Calculated properties

| Compound | Case | Functional | Remark | Average initial-state shift of the tungsten 4f binding energy with respect to its mean value inside the electrode [eV] | Minimum initial-state W 4f core-level shift relative to the mean line inside the electrode [eV] | Maximum initial-state contribution to the W 4f binding-energy shift, measured from the mean line inside the electrode [eV] |
|---|---|---|---|---|---|---|
| W(110)/m-HfO<sub>2</sub>(010)/W(110) stack with 5.6 extra O atoms per nm² | model's 3 W atoms bonded to seven W and three O in the electrode in a stack | PBEsol on r2SCAN geometries | atoms' shifts narrowly missed their lab check; one small model of the interface | 0.71 | 0.63 | 0.77 |